Computed values

NbPt2 in Immm, (010) surface, 9.9 Å film
functional: DFT-PBE
work function Φ: 4.65 eV

HfSSe, I atom occupying a Se lattice site (I<sub>Se</sub>) (site 1 of 3) in a sheet, 1 of 9 replaced
functional: DFT-PBE
remark: doubtful
work function Φ: 4.97 eV

Ti<sub>2</sub>CN (10-10) surface in R-3m, d<sub>slab</sub> = 5.2 Å
functional: DFT-PBEsol
work function Φ: 3.99 eV

ZrTiTe4 in P2/m, sheet, 1 layer
functional: DFT (LDA)
work function Φ: 5.09 eV

TiNbB2 in Amm2, (010) surface, 6.5 Å film
functional: r2SCAN+rVV10+SOC
work function Φ: 4.03 eV

HfTiGe2Si2 in F222, (110) surface, 8.7 Å film
functional: DFT-PBE
work function Φ: 4.08 eV

W3Mo2 in Fmmm, (010) surface, 9.0 Å film
functional: PW91
work function Φ: 4.82 eV

WHfO<sub>4</sub> (100) surface in I-4m2, d<sub>slab</sub> = 6.0 Å
functional: vdW-DF-cx
work function Φ: 3.79 eV

Cu<sub>5</sub>Pt (010) surface in Cmmm, d<sub>slab</sub> = 5.4 Å
functional: DFT-r2SCAN
remark: doubtful
work function Φ: 4.51 eV

Zr<sub>2</sub>CN (110) surface in P4/mmm, d<sub>slab</sub> = 11.5 Å
functional: DFT-PBEsol
work function Φ: 2.95 eV

NbTa<sub>3</sub>C<sub>4</sub> (010) surface in C2/m, d<sub>slab</sub> = 4.7 Å
functional: DFT-PBEsol
work function Φ: 4.22 eV

TeSe (110) surface in P4/mmm, d<sub>slab</sub> = 17.2 Å
functional: DFT-PBEsol
work function Φ: 4.68 eV

InCu<sub>2</sub>La (110) surface in Fm-3m, d<sub>slab</sub> = 4.8 Å
functional: DFT-PBEsol
work function Φ: 2.84 eV

tetragonal CrB (110) surface, d<sub>slab</sub> = 6.1 Å
functional: r2SCAN+rVV10
remark: doubtful
work function Φ: 5.12 eV
observed: CrB (Cmcm): work function = 3.03 eV (298 K)

In<sub>3</sub>ScC<sub>3</sub> (11-20) surface in P-6m2, d<sub>slab</sub> = 3.8 Å
functional: DFT-PBEsol
work function Φ: 4.04 eV

BaSrCa8 in P4/m, (110) surface, 6.2 Å film
functional: DFT-PBEsol
work function Φ: 2.74 eV

BiNa<sub>3</sub> (110) surface in Fm-3m, d<sub>slab</sub> = 13.4 Å
functional: DFT-PBEsol
work function Φ: 3.47 eV

PdSn4 in Ccce, (110) surface, 8.4 Å film
functional: DFT-PBEsol
work function Φ: 4.27 eV

Ga<sub>3</sub>Lu (111) surface in Pm-3m, d<sub>slab</sub> = 9.6 Å
functional: DFT-PBEsol
work function Φ: 4.15 eV

Heusler TiCo2Mn in Fm-3m, (110) surface, 8.3 Å film
functional: DFT-PBE
remark: doubtful
work function Φ: 4.46 eV

rock-salt HfN (001) surface in Fm-3m, d<sub>slab</sub> = 11.2 Å
functional: DFT-PBEsol
work function Φ: 2.34 eV
observed: HfN (Fm-3m): work function = 3.7 eV

PtTe in P63/mmc, (10-10) surface, 14.6 Å film
functional: DFT-PBEsol
work function Φ: 4.68 eV

body-centered tetragonal In (110) surface, d<sub>slab</sub> = 14.6 Å
functional: DFT-PBE
work function Φ: 3.85 eV
observed: In (I4/mmm): work function = 4.1 eV

δ′-Ti<sub>2</sub>N (001) surface, d<sub>slab</sub> = 6.6 Å
functional: DFT-PBE
work function Φ: 3.51 eV